DFT results

1. dmap* + HCOOH* → Hdmap* + HCOO* on Ni(111), Hdmap: 1-dimethylamino-2-propanol, dmap: 1-dimethylamino-2-propoxide: r²SCAN+rVV10//rev-vdW-DF2 (remark: not checked against measurements) reaction energy at infinite separation of the adsorbed species 0.24 eV